Calculated properties

Compound & Space group & Case & Functional & Harmonic vibrational frequency [cm^-1] \\
\hline
wurtzite GaN & P63mc & B on Ga's site next to a vacancy of N, charge +3, Cs symmetry, local vibrational mode: the 2nd highest of 9 & HSE06 at r2SCAN's lattice & 944 \\
zinc-blende InP & F-43m & Be on In's site next to O on P's site, charge +2, Cs symmetry, further mode above the host's phonon bands: the highest of 4, largest on a P with 4 In as neighbours & r²SCAN & 358 \\